First-principles data

[r²SCAN] ZrHfSi2O8 (Pmmm, No. 47), at the lattice parameters of HfTiSi2O8: theoretical E_g^dir = 2.488 eV
[GGA-PBE] TaNb3As2Bi2 (Pmm2, No. 25) (remark: doubtful: it includes the strain energy of another functional's geometry): formation enthalpy = -0.06 eV/atom
[r²SCAN] TiSiO4 (P321): formation enthalpy = -3.12 eV/atom
[r²SCAN] ordered Si3.5Ge0.5C3 (Cm, No. 8): formation enthalpy = 0.46 eV/atom
[GGA-PBEsol] GaTe, isolated sheet: minimum optical phonon frequency ω_min at the Γ point (imaginary modes negative) = 43.04 cm-1
[vdW-DF-cx] GeSi2N4 (Pm, No. 6), -2% (001) biaxial strain (remark: doubtful): hole eff. mass (directional harmonic avg.) = 8.751 mₑ
[r²SCAN] ordered Ta1.5Nb0.5C (Pm, No. 6): average volume per atom = 13.9 Å^3/atom
[PW91] Zn2InAl3O8 (Cm), +2% uniaxial strain along [100]: hole eff. mass (directional harmonic avg.) = 2.029 mₑ
[DFT-LDA] ordered AlAs0.75P0.25 (P-43m, No. 215): average volume per atom = 21.7 Å^3/atom
[r²SCAN] CdK4P2 (R-3m, No. 166), -0.8% [11-20] uniaxial strain: strain energy = 0.186 meV atom⁻¹, applied uniaxial stress (σ > 0 for tension) = -0.210 GPa
[GW (G₀W₀@PBE)] AlInSc2N4 (P3m1, No. 156): theoretical E_g^dir = 2.428 eV
[GGA-PBEsol] GaLiS2 (P3m1, No. 156) (remark: doubtful): total (electronic + ionic) dielectric constant = 9.5